DFT results

PBEsol (partly with r²SCAN force constants) + T-matrix and Boltzmann transport run on 4H-carborundum, substitutional H on the C site (H(C)), 4H polytype, quasi-cubic (k) C site, charge +1, H relaxed off the site, no free-carrier scattering, averaged over directions (remark: the same calculation in r2SCAN missed its lab check on dopants that give free carriers; the defect's scattering is probably a little low; from a small supercell, whose images affect the defect strongly; rough, as an atom is too loosely held to be harmonic) finished: defect concentration for a 10% reduction in lattice thermal conductivity at 300 K = 1.3e+18 cm^-3, defect concentration for a 50% reduction in lattice thermal conductivity at 300 K = 2.5e+19 cm^-3